First-principles data

compound; case; functional; remark; core-level O 1s binding-energy shift (relative to O bonded to Mo in gaseous MoO2Cl2) [eV]
amorphous InGaZnO₄ with a surface OH density of 6.9 nm⁻²; "O atom (in ClMoO2; bonded to Mo; accepting an H bond from O; one of 2 alike) of the adsorbed product of the step O-H* + MoO2Cl2 → O-MoO2Cl* + HCl, surface coverage 0.86 nm⁻²"; HSE06 ΔSCF on r²SCAN+rVV10 geometries; "not checked against measurements; one small patch, and a learned potential made the glass; the surface is metastable, as it has a lower form; the product may have lower forms; less sure, as electrons probably drifted into a level that the hole pulls down"; -2.40